Formula & Space group & Case & Theory & Theoretical energy gap [eV] \\
\hline
Li7TaO6 & R3 & +1% biaxial strain in the (10-10) plane, other dimensions held & GW (G₀W₀@r2SCAN) & 6.96 \\
As2BiSn & R3m & - & BEEF-vdW & 0.00 \\
Na3PTe4 & Pmn2_1 & - & HSE06 & 1.66 \\
D022 VPt3 & I4/mmm & - & TM & 0.00 \\
ordered YAl1.5In0.5N3 & P1 & - & HSE06 & 3.35 \\
GaSiZr6 & P-6m2 & - & HSE06 & 0.00 \\
Au3Cu7 & C2/m & +2.4% uniaxial strain along [100] & HSE06 & 0.00 \\
AsB2Ga4N4P & Cm & - & r2SCAN & 1.34 \\
Li3NbS3Se & R3m & - & HSE06 & 3.66 \\
FeCo5Zn2 & I4/mmm & - & r2SCAN & 0.00 \\
MoNi4V & Pmmn & - & HSE06 & 0.00 \\
CaTiPb2O6 & P4mm & -0.75% biaxial strain in the (001) plane & GW (G₀W₀@PBE) & 1.45 \\
Co2Fe4MnPt & I4/mmm & on the lattice of MnFe4Co2Ni & rVV10 & 0.00 \\
C7H8N4S & P21 & -3% biaxial strain in the (001) plane & HSE06+D3 & 3.65 \\
HfO6Si2 & C222 & at 5 GPa & HSE06@PBE & 6.79 \\
C12O12Ru4S4 & I-43m & at 3 GPa & HSE06 & 3.51 \\